Simulation summary

| Compound | Space group | Functional | Remark | Theoretical band gap [eV] |
|---|---|---|---|---|
| Cu2ZnIn2S5 | #8 | HSE | - | 1.16 |
| Tm6Ni2Hg | #71 | r²SCAN | 4f levels left out | 0.00 |